According to r²SCAN, ordered Ge₁.₅Si₁.₅N₄ (space group R3) (uniaxial ε_[0001] = +3%, ε⊥ = 0) has an energy relative to the unstrained cell of 13.85 meV/atom and a uniaxial stress, positive in tension of 14.19 GPa.

At the LDA level, C₆H₈As₂ (space group P2₁/c) shows a mean electron mass of 0.46 m_e.

At the GGA-PBEsol level, Ir₂AgRu₄ (space group Imm2) shows a volume of 14.0 Å³/atom.

According to r²SCAN, Li₂Ba₂BiSb (space group Imma) (biaxially strained by -1% in the (001) plane) has an energy relative to the unstrained cell of 1.435 meV/atom and a mean in-plane stress, positive in tension of -0.629 GPa.

At the SevenNet-l3i5 (machine-learned potential) level, InGaTe3 (space group R3m) (remark: doubtful: it includes the strain energy of another functional's geometry) shows an energy of formation of -0.20 eV/atom.

According to PBEsol+DMFT, PtPdSb4 (space group Imma) has a largest lasting moment of a d shell in the paramagnet of 0.018 μB, a largest instantaneous moment of a d shell of 0.730 μB and a mass enhancement of the quasiparticles of 1.005.

At the r²SCAN level, NbVB₆ (space group Cm) (lattice parameters set to MnVB₆ values) shows a density of states within about 0.2 eV of the Fermi level of 0.139 states/eV per atom.

According to r²SCAN, Zr₂CoPdSi₂ (space group C2/m) has a bulk modulus of 178 GPa.

According to HLE16, NiAs-type BaO (space group P6₃/mmc) (biaxially strained by -1% in the (101̄0) plane) (remark: doubtful) has a mean electron mass of 0.69 m_e. In the lab, unstrained BaO (phase not stated) shows an electron mass of 0.59 m_e (600 K, Hall mobility).

According to evGW0@r2SCAN, C₁₆H₄Cl₄N₄ (space group P1̄) (biaxially strained by +0.5% in the (010) plane) has a calculated smallest direct gap of 3.332 eV.

At the r²SCAN level, Ba₆NiAu (space group P3̄1c) (lattice parameters set to Ba₆NiCu values) shows a mean distance to the nearest neighbour of 3.128 Å and a mean distance from the Au site to its 6 nearest neighbours of 3.279 Å.

According to SevenNet-0 (machine-learned potential), ordered Ta₄NbMo₀.₅W₀.₅ (space group I4/mmm) has an energy of formation of -0.11 eV/atom.